Calculated properties

Calculations on CoCuPdY4 [P2/m] with DFT-LDA (remark: doubtful: it includes the strain energy of another functional's geometry) yield an E_form of -0.26 eV atom⁻¹.

With SG4, we obtain for CdHgMgTe3 [C222_1] an E_form of -0.39 eV atom⁻¹.

Calculations on AsCaNPb2 [P4/mmm] with GGA-PBEsol yield an E_form of -0.09 eV atom⁻¹.

Calculations on Br6CdPb2 [P-31m] with rev-vdW-DF2 yield an E_form of -1.11 eV atom⁻¹.

With HSE, we obtain for Na2SiSe3 [Cmc21] an E_form of -0.94 eV atom⁻¹.

With MS0, we obtain for AlBa4Ga3Mg4 [I4mm] (remark: doubtful: it includes the strain energy of another functional's geometry) an E_form of -0.28 eV atom⁻¹.

Calculations on AsInSr [P-6m2] with RPA@r2SCAN yield an E_form of -0.60 eV atom⁻¹.

With BEEF-vdW, we obtain for F5Pt2 [C2/c] (remark: doubtful: it includes the strain energy of another functional's geometry) an E_form of -0.98 eV atom⁻¹.